Simulation summary

LiSnF3 (R3m) was studied in r²SCAN with spin–orbit coupling, where its spin splitting ΔE_VB equals 0.00 meV, its conduction-band spin splitting Δ_c equals 0.00 meV and its k-linear conduction-band spin-splitting coefficient equals 0.13 eV Å.